Calculated properties

DFT (r2SCAN) predicts that S3SnSr (space group No. 62) has an effective electron mass in the b direction of 0.33 mₑ, a me*[001] of 1.2 mₑ and an electron effective mass along [100] of 1.5 mₑ.
DFT (r2SCAN) gives MgO4Zn3 (space group No. 31) a me*[001] of 0.27 mₑ, an electron effective mass along [100] of 0.27 mₑ and an effective electron mass in the b direction of 0.27 mₑ.
r2SCAN+U gives AlO3V (space group No. 2) an effective electron mass at 39° to the ab-plane normal of 3.5 mₑ and an electron effective mass at 40° from the c axis of 23 mₑ.
DFT (r2SCAN) gives F6RhSr (space group No. 148) a me*[001] of 26 mₑ.
r2SCAN+U predicts that Fe7O8 (space group No. 2) has an effective electron mass in the b direction of 5.5 mₑ.
r2SCAN+rVV10 predicts that Sb2Se4Sr (space group No. 63) has an electron effective mass along [100] of 0.13 mₑ, an effective electron mass in the b direction of 0.15 mₑ and a me*[001] of 0.44 mₑ.
DFT (r2SCAN) predicts that O7Rb2SrTa2 (space group No. 139) has an electron eff. mass (ab plane) of 0.32 mₑ.
r2SCAN+rVV10 predicts that CmS2Br2 (space group No. 12) has an electron effective mass at 11° from [101] of 4.3 mₑ and an electron effective mass at 12° from [10−1] of 19 mₑ.